Computed values

When the reaction 3 MoO2Br2(g) + 10 SiCl4(g) + 20 H2(g) → Mo3Si(s) + 3 SiBr2(g) + 6 SiO(g) + 40 HCl(g) is calculated with optB88-vdW//rev-vdW-DF2 (remark: this method missed its lab check, putting depositions too far uphill), the electronic energy of reaction is 40.86 eV, the reaction free energy at 200 °C with each gas at 1 bar is 27.82 eV, the reaction free energy at 300 °C with each gas at 1 bar is 25.15 eV and the reaction free energy at 400 °C with each gas at 1 bar is 22.52 eV.
We ran r2SCAN+rVV10//rev-vdW-DF2 on the reaction Me-amd* → CH3CNCH3* + CH3N* on Si-terminated IrSi(011) (axes b < a < c) (Me-amd: N,N'-dimethylacetamidinate) (remark: not checked against measurements) and found that its energy of reaction with all species adsorbed separately is 0.46 eV.
We ran ωB97M-V/SMD//B3LYP-D4 with 12 explicit outer waters plus a DLPNO-CCSD(T) correction found without them on the ionization of [Pd(OH)₄(H₂O)₂] in water to its conjugate base [Pd(OH)₅(H₂O)]⁻ and H⁺ (remark: the same calculation in ωB97M-V/SMD missed its lab check; the method's mean absolute error on like measurements is 1.9 log units) and found that its dissociation constant (pKa, 25 °C) is 6.1.
We ran transition-state theory on optB88-vdW//r2SCAN+rVV10 on the reaction O-H* + Hf(NEtMe)4 → O-Hf(NEtMe)3* + HNEtMe (Hf(NEtMe)4 = tetrakis(ethylmethylamido)hafnium) at a full inhibitor layer of acetic acid (bound by AcOH + OH* → C2H3O2* + H2O; 3.4 per nm²), less one molecule per cell, on a-SiO₂ slab with 4.1 surface OH per nm² (surface cell area 1.45 nm², p = 10 Pa) (remark: not checked against measurements; one patch of a glass that a learned potential made; the separated products may be too high; the slab has a lower form; with estimated vibrations) and found that its Arrhenius activation energy for product desorption into the gas phase at 250 °C is 0.62 eV and its log10(k_des/s⁻¹) of the gaseous product at 250 °C is 12.1.
When a free pair of neutral chlorine and antimony atoms (most stable electronic state found) is calculated with scalar-relativistic r2SCAN, the HOMO level at 1.2 Å separation is -3.88 eV, the HOMO level at 1.3 Å separation is -3.93 eV, the HOMO level at 1.4 Å separation is -4.02 eV, the HOMO level at 1.5 Å separation is -4.14 eV, the HOMO level at 1.6 Å separation is -4.30 eV and the HOMO level at 1.8 Å separation is -4.66 eV.
We ran r2SCAN+rVV10 on a freestanding ZrO₂ membrane with (011) faces and 8 cation layers, derived from the centrosymmetric Pbcn polymorph (indexing cell 5.0 Å × 5.6 Å × 5.2 Å, H₂O uptake of 3 per 38 Å² per side) (remark: this method missed its lab check; the Pbcn crystal isn't quite a minimum) and found that its surface energy (mean of both faces, relative to the crystal and free H2O at 0 K) is -0.14 J/m².
When the formation of SiH₂Br* and an adsorbed hydrogen atom from SiH₃Br* on silicon-terminated C49-type TiSi₂(021) (Miller indices for a < c < b) is calculated with harmonic transition-state theory on rev-vdW-DF2 (remark: this method missed its lab check on barriers; the saddle has no imaginary mode on a rigid slab), the 200 °C forward rate constant, log10(k/s⁻¹) is 12.5, the 300 °C forward rate constant, log10(k/s⁻¹) is 12.4, the 400 °C forward rate constant, log10(k/s⁻¹) is 12.4, the common logarithm of the rate constant of the back reaction in s⁻¹ per site, at 300 °C and unit coverages is 3.1 and the log10 of the reaction probability per gas-surface collision at 300 °C is -1.1.
We ran DFT (r2SCAN) on (Mg, Zr)-codoped wurtzite AlN (25% and 25% of cation sites, respectively) with the dopants ordered into continuous columns parallel to c (fully relaxed Al₂₄Mg₁₂Zr₁₂N₄₈ supercell) and found that its c-axis longitudinal speed of sound under open-circuit conditions is 8.14 km s⁻¹.
When a free pair of neutral oxygen and krypton atoms (most stable electronic state found) is calculated with scalar-relativistic r2SCAN, the HOMO level at 1.6 Å separation is -6.31 eV, the HOMO level at 1.8 Å separation is -6.47 eV, the HOMO level at 2 Å separation is -6.87 eV, the HOMO level at 2.2 Å separation is -7.10 eV, the HOMO level at 2.4 Å separation is -7.34 eV and the HOMO level at 2.6 Å separation is -7.54 eV.
When substitutional B at a top-layer Si site of Co/Si-terminated CoSi(100) is calculated with r2SCAN+rVV10 on rescaled rev-vdW-DF2 geometries (remark: the same calculation in rev-vdW-DF2 missed its lab check on pure metals; the slab may have a lower magnetic state; the clean slab may be magnetic), the E_form(B_Si) with respect to BH₃(g) − 3/2 H₂(g) and solid Si is 0.37 eV.
When the reaction BH₂(OH₂)(g) + e⁻ → BH(OH₂)⁻(g, weakly bound fragment complex) + H(g) is calculated with ωB97M-V//ωB97X-D3(BJ) (remark: not checked against measurements; the neutral has a lower form), the reaction threshold energy from thermochemistry at 0 K is 0.10 eV.
When polar orthorhombic HfO₂ (Pca2₁) with N on 6.25% of anion sites, charge-compensated by vacancies on 3.12% of O sites (fully relaxed Hf₃₂O₅₈N₄ supercell) is calculated with DFT (PBEsol) (remark: not checked against measurements), the calculated band gap E_g (counting any defect levels) is 3.41 eV.
We ran transition-state theory on HSE06-D3(BJ)//r2SCAN+rVV10 on the reaction SiHCl3(g) → SiHCl2* + Cl* (dissociative adsorption; SiHCl2 goes to the Ge atom and Cl to the Si atom) at neighbouring atoms of two dimers in one row (bare Si and bare Ge) on otherwise H-saturated Si(001)(2×1) (A = 2.36 nm² per surface cell) (remark: r2SCAN+rVV10 missed its lab check on barriers) and found that its log₁₀ of the rate of crossing the barrier from the gas, per free site, in s⁻¹, at p = 1 Torr and T = 400 °C is 3.4, its log₁₀ of the rate of crossing the barrier from the gas, per free site, in s⁻¹, at p = 1 Torr and T = 600 °C is 3.0, its log₁₀ of the rate of crossing the barrier from the gas, per free site, in s⁻¹, at p = 1 Torr and T = 800 °C is 2.8, its log₁₀ of the rate of crossing the barrier from the gas, per free site, in s⁻¹, at p = 1 Torr and T = 1000 °C is 2.7, its log10 of the rate constant in s⁻¹ from the adsorbed state at 400 °C is 10.3 and its log10 of the rate constant in s⁻¹ from the adsorbed state at 600 °C is 10.7.
When the gas-phase dissociative ionization e⁻ + MoCpH(CO)3 → MoH(CO)3 + Cp⁺ + 2 e⁻ is calculated with PBE0-D3(BJ)//ωB97X-D3(BJ) (remark: not checked against measurements), the reaction threshold energy from thermochemistry at 0 K is 13.19 eV.
We ran RPBE on r2SCAN geometries on Fe_Cu at the (111) CTB in copper (Fm3̄m) (remark: not checked against measurements) and found that its E_seg at the site nearest the fault plane, negative for binding is 0.051 eV and its E_seg at the most stable site near the fault, negative for binding is 0.000 eV.
We ran rev-vdW-DF2 on the band of the antisymmetric N-H stretch of hydrogen-bonded NH2 bonded to Si (one mode per cell) at the reacting site after the step N-H* + MoF6 → N-MoF5* + HF on β-Si3N4(0001) with 6.0 NH2 and 6.0 NH per nm² (1.5 nm² cell) (remark: such values missed their lab check in r2SCAN+rVV10; the product may have lower forms) and found that its harm. freq. is 3469 cm-1.
We ran HSE06 on r2SCAN geometries on a Ga atom (neighbours O at 1.81, 1.84 and 1.99 Å; nearest metal Zn at 2.68 Å; 1.67 Å from the defect) with the most spin in its sphere at an O vacancy holding one H (charge 0; as H on metal; the missing O was bonded to 3 Ga; nearest metals Ga at 1.7 Å, Ga at 1.9 Å, Ga at 2.1 Å, Zn at 2.6 Å and Zn at 3.4 Å) in Ga-Zn-O in the amorphous phase (Ga:Zn at. ratio 1:2) (remark: a learned potential made the glass; it may ionize in a larger cell; this form is never the stable one in HSE06) and found that its s-projected atomic spin population (PAW sphere) is 0.115 electrons, its α minus β p-electron population in the atom's PAW sphere is 0.110 electrons and its d-projected spin population within the atomic PAW sphere is 0.011 electrons.
When Fᵢ in bixbyite indium oxide (in the lowest-energy configuration along its migration path) is calculated with DFT (r2SCAN) (remark: not checked against measurements), the lowest eigenvalue of the elastic dipole tensor in charge state -1, with the Fermi level at the VBM (positive for lattice expansion) is 4.2 eV, the intermediate principal value of the force dipole tensor (elastic dipole, positive for dilation of the crystal) in the -1 charge state, E_F at the valence band top is 8.1 eV and the largest principal value of the elastic dipole tensor in charge state -1 with the Fermi level at the VBM (positive for lattice expansion) is 8.1 eV.
We ran r2SCAN+rVV10 on one Sb atom on free-standing monolayer 1T-TiS2 with one S vacancy in the upper face (where it lands from below) (remark: this method missed its lab check) and found that its out-of-plane position relative to the sheet center plane is -3.00 Å.
We ran r2SCAN+rVV10 on polar orthorhombic (Pca21) Hf0.5Zr0.5O2 with Al on 12.5% of the cation sites, Ce on 6.25% of the cation sites and compensating vacancies on 3.12% of the O sites (stress-free, one quasi-random Hf13Zr13Al4Ce2O62 cell) (remark: not checked against measurements) and found that its mean high-frequency relative permittivity is 4.83.
When CHCHO* → HCO* + CH* on Pt(111) is calculated with rev-vdW-DF2, the transition-state C–C bond length for the bond being broken is 1.81 Å, the ν_imag of the transition state (magnitude, slab frozen) is 534 cm-1, the net atomic Bader charges summed over the adsorbate in the transition state is -0.33 e and the ZPE difference between transition state and initial state is -0.10 eV.
We ran ωB97M-V//ωB97X-D3(BJ) on the gas-phase dissociative ionization e⁻ + Ge(NMe2)3 → Ge(NMe2)2⁺ + NMe2 + 2 e⁻ (remark: not checked against measurements) and found that its reaction threshold energy from thermochemistry at 0 K is 8.34 eV.
When tetrakis(tert-butoxo)hafnium adsorbed on a full inhibitor layer of 3-hexyne (bound by hexyne → C6H9* + ½ H2; 3.4 per nm²) on clean W(110) surface (A = 1.48 nm² per cell) is calculated with optB88-vdW//r2SCAN+rVV10 (remark: not checked against measurements), the adsorption energy for molecular (undissociated) adsorption, negative if favourable is -1.13 eV.
When the reaction AlH3(N(CH3)3)* → AlH3* + N(CH3)3* on Al-terminated θ-CuAl2(001) is calculated with r2SCAN+rVV10//rev-vdW-DF2 (remark: the same calculation in rev-vdW-DF2 missed its lab check), the E_a from the adsorbed reactant is 0.97 eV and the E_TS − E(gas-phase reactant) is -1.03 eV.
When the fourth transition state in the aqueous cleavage of the Si-Sn bond of SiF3-SnH3 (a cluster model of SiGeSn) by OH⁻ (3 further explicit waters, etchant at 1 mol/L, associative path; at this point: H transfer) is calculated with ωB97M-V/SMD//B3LYP-D4, the intrinsic atomic orbital (IAO) charge on the Si center is 2.02 e and the intrinsic atomic orbital (IAO) charge of the departing tin is -0.20 e.
When interstitial N in Ru2Al3 (I4/mmm) (under 1 bar each of NH3 and H2, if no compound forms) is calculated with r2SCAN+rVV10 on rescaled r2SCAN geometries (remark: not checked against measurements), the log₁₀ solubility of N (N/host atomic ratio) at 100 °C is -11.8, the log₁₀ solubility of N (N/host atomic ratio) at 400 °C is -6.2 and the log₁₀ solubility of N (N/host atomic ratio) at 800 °C is -3.4.
When atomic site-swapping disorder in Al₃Ir (P6₃/mmc) (degree of long-range order η = 0.00, 1 for perfect order, 0 for a random alloy) is calculated with DFT (PBEsol) (remark: the perfect host distorts too; the lattice partly rebuilt itself on relaxing; a cell changed shape, which a film might not allow; not fully relaxed), the root mean square deviation (RMSD) of atomic positions from the lattice sites is 1.06 Å and the largest principal strain against the perfect crystal at equal volume (in any cell, uncertain by up to 2 points) is 3.9 %.
When the gas-phase reaction SiHCl3 + H2O → SiHCl2(OH) + HCl is calculated with transition-state theory on ωB97M(2)//PBE0-D3(BJ) (remark: not checked against measurements; the barrier from the reactants' complex may be much higher), the lg(k′/s⁻¹) at 200 °C and 100 Pa coreactant partial pressure, pseudo-first-order is -6.1, the lg(k′/s⁻¹) at 300 °C and 100 Pa coreactant partial pressure, pseudo-first-order is -4.6 and the lg(k′/s⁻¹) at 400 °C and 100 Pa coreactant partial pressure, pseudo-first-order is -3.5.
When an ordered monolayer of the thiol C12H10S (R-SH → RS* + ½ H2, R = biphenyl-4-yl) on bare Ru(0001) surface (surface density 4.54 molecules per nm², 2 in each cell) is calculated with BEEF-vdW on rev-vdW-DF2 geometries (remark: this kind of calculation missed its lab check; such changes were mostly too negative), the coating-induced work function change is -1.90 eV.
When a recoiling C atom in SiC (P63mc) (4H polytype, on one of the polytype's inequivalent sites, bonded to 4 Si, 192-atom cell at 0 K, kicked along [0.59 -1 0.41 -0.04], 34° from pointing at a bonded neighbour, on a line that passes 0.4 Å from the C atom 3.0 Å ahead, one trajectory after a recoil of 29.7 eV) is calculated with HSE06 on r2SCAN geometries (remark: not checked against measurements), the stored energy of the relaxed damage is 11.96 eV.
When grain boundary diffusion of C in bcc Mo along the Σ5(310)[001] symmetric tilt boundary is calculated with DFT (r2SCAN) (remark: this method missed its lab check), the ΔE_sub of C relative to the most stable C state there is 2.40 eV and the energy of the C interstitial relative to the lowest-energy C configuration there is 0.00 eV.
We ran HSE06 on r2SCAN geometries on an O atom (bonded to 1 In, 1 Ga and 3 Zn; to 1 Ga and 3 Zn without the defect; 3.08 Å from the defect) at an O vacancy (charge +2; the missing O was bonded to 2 Ga and 1 Zn; nearest metals Ga at 1.7 Å, Zn at 1.9 Å, Ga at 1.9 Å, Zn at 3.3 Å and In at 3.3 Å) in amorphous In-Ga-Zn-O (In:Ga:Zn = 1:1:2) (remark: such values missed their lab check; a learned potential made the glass; the structure isn't a minimum in HSE06; includes a lasting rearrangement of the glass) and found that its ¹⁷O quadrupolar coupling constant C_Q is 1.84 MHz.